First-principles data

hexagonal Ba<sub>3</sub>As<sub>2</sub>Sb (P-62m) / DFT-PBEsol / shear modulus (Hill average) 15.14 GPa / Young's modulus (Hill average) 39.67 GPa / elastic constant C11 55.14 GPa / elastic constant C12 30.55 GPa / elastic constant C13 23.55 GPa / elastic constant C33 49.29 GPa
trigonal Cd<sub>3</sub>Hg<sub>3</sub>Se<sub>5</sub>Te (P3m1) / MACE-MPA-0 (machine-learned potential) / lowest optical phonon at the zone centre (negative if imaginary) 16.68 cm⁻¹
In4GaP5 (I-4) / DFT-r2SCAN / transverse speed of sound in a polycrystal 2.864 km/s / elastic Debye temperature 326.7 K
Cu3Au-type Ni<sub>3</sub>Sn / DFT (LDA) (remark: doubtful: the average over energy may be far from the value at the Fermi level itself, and can even change the other way) / density of states within about 0.2 eV of the Fermi level 0.705 states/eV per atom
rhombohedral Mo<sub>6</sub>Ni<sub>7</sub> (R-3m), +2% uniaxial strain along [1-100] / EAM (force field) / energy relative to the unstrained cell 3.830 meV/atom / uniaxial stress, positive in tension 4.582 GPa
trigonal In<sub>4</sub>Ga<sub>2</sub>P<sub>5</sub>As (P3m1) / DFT-r2SCAN / lattice constant a 4.091 Å / lattice constant c 20.14 Å / density 4.714 g/cm³ / mean distance to the nearest neighbour 2.476 Å
KAs4N3O6 (P6/mmm) / r2SCAN+D3(BJ) / energy of formation -1.04 eV per atom
orthorhombic CuPdNi<sub>2</sub>Al<sub>2</sub> (Amm2) / r2SCAN+rVV10 / calculated band gap 0.00 eV